Na2(NO2)(NO3) in P1, #1 by PBEsol => net magnetization 0.00 μB/atom
Mn2NbN3 (manganese niobium nitride) in Cc, #9 by r²SCAN => net magnetization 0.00 μB/atom
TaVO5 in Cmcm by r²SCAN => net magnetization 0.00 μB/atom
LiCaZnO2F in P3m1, #156 by HSE06 => net magnetization 0.00 μB/atom
ZnAs2 (zinc diarsenide) in I4122, #98 by r²SCAN+rVV10 => net magnetization 0.00 μB/atom
TiTe2 (titanium ditelluride) in R-3m, #166 by r²SCAN+rVV10 => net magnetization 0.00 μB/atom
VO2 (vanadium dioxide) in Fd-3m, #227 by PBE => net magnetization 0.33 μB/atom
TaRe in Pm-3m by PBE => net magnetization 0.00 μB/atom